crystal	symmetry	functional	static permittivity
Zn2BeS3	Imm2	PBEsol	8.6